## ZrPdIn2 (P4/mmm), (110) surface, 4.5 Å film
PBEsol results
surface energy per unit area: 1.26 J/m²

## HfZr2C3 (001) surface (I4/mmm), 13.9 Å film
r2SCAN results
surface energy per unit area: 1.67 J/m²

## MgZrN2 (110) surface (I41/amd), 11.0 Å film
r2SCAN+rVV10 results
surface energy per unit area: 3.00 J/m²

## BaPdTe (100) surface (I41md), 9.2 Å film
PET-OMat-S (machine-learned potential) results
surface energy per unit area: 0.61 J/m²

## MoZn3 (P63/mmc), (0001) surface, 15.5 Å film
MACE-MPA-0 (machine-learned potential) results
surface energy per unit area: 1.26 J/m²

## In2Ga2P3As (11-20) surface (P3m1), 4.0 Å film
PBEsol results
surface energy per unit area: 0.50 J/m²

## Al2BPAs2 (11-20) surface (P3m1), 9.4 Å film
vdW-DF results
remark: doubtful: it includes the strain energy of another functional's geometry
surface energy per unit area: 0.38 J/m²

## Pt5Ag6 (100) surface (C2/m), 9.1 Å film
HSE12 results
remark: doubtful: it includes the strain energy of another functional's geometry
surface energy per unit area: 1.50 J/m²